{"compound": "MgO₂Zn", "space_group": "Pna2₁", "method": "derived from HSE06, and from the study of doping limits (r²SCAN, against HSE06's band edges)", "width of the Fermi-level window between the doping limits [eV]": 4.77}
{"compound": "Ag₆O₈SSi", "space_group": "I4₁/amd", "method": "derived from HSE06, and from the study of doping limits (r²SCAN, against HSE06's band edges)", "width of the Fermi-level window between the doping limits [eV]": 1.74}
{"compound": "Ca3SbN", "space_group": "Pm-3m", "method": "derived from HSE06, and from the study of doping limits (r²SCAN, against HSE06's band edges)", "width of the Fermi-level window between the doping limits [eV]": 2.44}
{"compound": "LiCu3TiTe4", "space_group": "P-43m", "method": "derived from HSE06, and from the study of doping limits (r²SCAN+rVV10, against HSE06's band edges)", "width of the Fermi-level window between the doping limits [eV]": 0.51}
{"compound": "STeZn₂", "space_group": "I-42d", "method": "derived from HSE06, and from the study of doping limits (r²SCAN+rVV10, against HSE06's band edges)", "width of the Fermi-level window between the doping limits [eV]": 2.67}
{"compound": "WSb2O6", "space_group": "P-1", "method": "derived from HSE06, and from the study of doping limits (r²SCAN, against HSE06's band edges)", "width of the Fermi-level window between the doping limits [eV]": 1.81}
{"compound": "As₄HgMgSn₂", "space_group": "I-4", "method": "derived from HSE06, and from the study of doping limits (r²SCAN+rVV10, against HSE06's band edges)", "width of the Fermi-level window between the doping limits [eV]": 0.78}
{"compound": "As₂BaZn₂", "space_group": "P-3m1", "method": "derived from HSE06, and from the study of doping limits (r²SCAN, against HSE06's band edges)", "width of the Fermi-level window between the doping limits [eV]": 1.84}
{"compound": "wurtzite cadmium(II) telluride", "space_group": "P6₃mc", "method": "derived from HSE06, and from the study of doping limits (r²SCAN+rVV10, against HSE06's band edges)", "width of the Fermi-level window between the doping limits [eV]": 2.22}
{"compound": "AlBCu₂Se₄", "space_group": "I-4", "method": "derived from HSE06, and from the study of doping limits (r²SCAN, against HSE06's band edges)", "width of the Fermi-level window between the doping limits [eV]": 1.27}
{"compound": "zinc blende indium monophosphide", "space_group": "F-43m", "method": "derived from HSE06, and from the study of doping limits (r²SCAN+rVV10, against HSE06's band edges)", "width of the Fermi-level window between the doping limits [eV]": 2.71}
{"compound": "HgCdSeS", "space_group": "Cc", "method": "derived from HSE06, and from the study of doping limits (r²SCAN+rVV10, against HSE06's band edges)", "width of the Fermi-level window between the doping limits [eV]": 1.53}
{"compound": "Ga₂MgTe₄", "space_group": "I-4", "method": "derived from HSE06, and from the study of doping limits (r²SCAN, against HSE06's band edges)", "width of the Fermi-level window between the doping limits [eV]": 0.91}
{"compound": "As₂Ba₂Ca₂O", "space_group": "I4/mmm", "method": "derived from HSE06, and from the study of doping limits (r²SCAN+rVV10, against HSE06's band edges)", "width of the Fermi-level window between the doping limits [eV]": 3.06}
{"compound": "platinum(II) sulfate", "space_group": "C2/c", "method": "derived from HSE06, and from the study of doping limits (r²SCAN, against HSE06's band edges)", "width of the Fermi-level window between the doping limits [eV]": 2.59}
{"compound": "B₂CaGeO₆", "space_group": "R-3", "method": "derived from HSE06, and from the study of doping limits (r²SCAN, against HSE06's band edges)", "width of the Fermi-level window between the doping limits [eV]": 3.68}
{"compound": "AgCuHgSnTe4", "space_group": "I-4", "method": "derived from HSE06, and from the study of doping limits (r²SCAN, against HSE06's band edges)", "width of the Fermi-level window between the doping limits [eV]": 0.43}
{"compound": "chalcopyrite cadmium tin diphosphide", "space_group": "I-42d", "method": "derived from HSE06, and from the study of doping limits (r²SCAN, against HSE06's band edges)", "width of the Fermi-level window between the doping limits [eV]": 1.38}
{"compound": "B₂F₂O₃Sn", "space_group": "P31m", "method": "derived from HSE06, and from the study of doping limits (r²SCAN+rVV10, against HSE06's band edges)", "width of the Fermi-level window between the doping limits [eV]": 2.35}
{"compound": "MgSnP2", "space_group": "I-42d", "method": "derived from HSE06, and from the study of doping limits (r²SCAN, against HSE06's band edges)", "width of the Fermi-level window between the doping limits [eV]": 1.28}
{"compound": "AsOYZn", "space_group": "P4/nmm", "method": "derived from HSE06, and from the study of doping limits (r²SCAN, against HSE06's band edges)", "width of the Fermi-level window between the doping limits [eV]": 1.47}
{"compound": "CuK₂NbSe₄", "space_group": "Fddd", "method": "derived from HSE06, and from the study of doping limits (r²SCAN+rVV10, against HSE06's band edges)", "width of the Fermi-level window between the doping limits [eV]": 2.39}
{"compound": "CuGaGeTe₄", "space_group": "I-4", "method": "derived from HSE06, and from the study of doping limits (r²SCAN+rVV10, against HSE06's band edges)", "width of the Fermi-level window between the doping limits [eV]": 0.57}
{"compound": "PRhSe", "space_group": "P2₁3", "method": "derived from HSE06, and from the study of doping limits (r²SCAN, against HSE06's band edges)", "width of the Fermi-level window between the doping limits [eV]": 1.55}
{"compound": "MgSc₂Te₄", "space_group": "C2/m", "method": "derived from HSE06, and from the study of doping limits (r²SCAN, against HSE06's band edges)", "width of the Fermi-level window between the doping limits [eV]": 0.74}
{"compound": "Cu₂In₂SSe₃", "space_group": "C2", "method": "derived from HSE06, and from the study of doping limits (r²SCAN, against HSE06's band edges)", "width of the Fermi-level window between the doping limits [eV]": 1.26}
{"compound": "BaYCuSe3", "space_group": "Cmcm", "method": "derived from HSE06, and from the study of doping limits (r²SCAN, against HSE06's band edges)", "width of the Fermi-level window between the doping limits [eV]": 1.78}
{"compound": "Mg2HgCdS4", "space_group": "I-42m", "method": "derived from HSE06, and from the study of doping limits (r²SCAN+rVV10, against HSE06's band edges)", "width of the Fermi-level window between the doping limits [eV]": 2.25}
{"compound": "BeCd₃Se₄", "space_group": "I-42m", "method": "derived from HSE06, and from the study of doping limits (r²SCAN, against HSE06's band edges)", "width of the Fermi-level window between the doping limits [eV]": 2.73}
{"compound": "In4As3P", "space_group": "P-43m", "method": "derived from HSE06, and from the study of doping limits (r²SCAN+rVV10, against HSE06's band edges)", "width of the Fermi-level window between the doping limits [eV]": 2.32}
{"compound": "CuPt-ordered AsGa₂P", "method": "derived from HSE06, and from the study of doping limits (r²SCAN, against HSE06's band edges)", "width of the Fermi-level window between the doping limits [eV]": 2.65}
{"compound": "chalcopyrite-type CuN₂P", "method": "derived from HSE06, and from the study of doping limits (r²SCAN, against HSE06's band edges)", "width of the Fermi-level window between the doping limits [eV]": 2.37}